DFT results

formula, space group, system, functional, result
ScAg2Si2, No. 139, -, PBEsol+U, density of states within about 0.2 eV of the Fermi energy 0.268 states/eV per atom
CuAgSn8, No. 21, -, HISS, density of states within about 0.2 eV of the Fermi energy 0.400 states/eV per atom
V2W, I4/mmm, on the lattice of Nb2W, HISS, density of states within about 0.2 eV of the Fermi energy 1.226 states/eV per atom; ⟨vF⟩ 3.754 10⁵ m/s
Si5C3, No. 160, -, HSE, density of states within about 0.2 eV of the Fermi energy 0.141 states/eV per atom
TiNb3C2P2, No. 156, -, r²SCAN, density of states within about 0.2 eV of the Fermi energy 0.274 states/eV per atom
Cu2HgSnS2Te2, No. 42, -, r²SCAN, density of states within about 0.2 eV of the Fermi energy 0.085 states/eV per atom
Mn4InAl, Cmmm, -, LDA, density of states within about 0.2 eV of the Fermi energy 1.015 states/eV per atom
β-NiAl, -, "[001], [110] shear strain component = +4.5%", HSEsol, density of states within about 0.2 eV of the Fermi energy 0.293 states/eV per atom; ⟨vF⟩ 9.790 10⁵ m/s; strain energy Es 9.266 meV per atom; stress in shear 5.784 GPa
eta-AuSn4, No. 68, "under uniaxial strain of +3% in the [100] direction, other dimensions fixed", HSE, density of states within about 0.2 eV of the Fermi energy 0.415 states/eV per atom; longitudinal stress in uniaxial tension (+) or compression (−) 2.698 GPa
Zr2MoPd, Fm-3m, -, OFR2, density of states within about 0.2 eV of the Fermi energy 0.460 states/eV per atom
ZrAuCl6, No. 2, (010) plane strained biaxially by -1%, optB88-vdW, density of states within about 0.2 eV of the Fermi energy 0.570 states/eV per atom; strain energy Es 1.010 meV per atom; direction-averaged in-plane stress σip (positive for tension) -0.676 GPa
LaTiN2, No. 166, -, WC, density of states within about 0.2 eV of the Fermi energy 0.315 states/eV per atom; ⟨vF⟩ 6.098 10⁵ m/s
MgSm2Y, P4mm, -, GGA-PBEsol, density of states within about 0.2 eV of the Fermi energy 4.571 states/eV per atom; ⟨vF⟩ 0.652 10⁵ m/s; degree of spin polarisation around EF 73.32 %; Hill-averaged shear modulus GH 14.66 GPa; Hill-averaged Young's modulus 37.27 GPa; elastic stiffness coefficient c11 42.79 GPa
HfTiNbN3, No. 107, at 4.5 gigapascals, GGA-PBEsol, density of states within about 0.2 eV of the Fermi energy 0.381 states/eV per atom
Ir2Ga3, No. 164, -, optB88-vdW, density of states within about 0.2 eV of the Fermi energy 0.561 states/eV per atom
SnTe2, No. 139, -, r2SCAN+rVV10, density of states within about 0.2 eV of the Fermi energy 0.468 states/eV per atom